Computed values

At the HSE06 hybrid DFT level, ZrRu2Sn (Fm-3m) shows a D(E) averaged from about 0.4 eV below to about 0.4 eV above E_F of 0.059 states/eV per atom.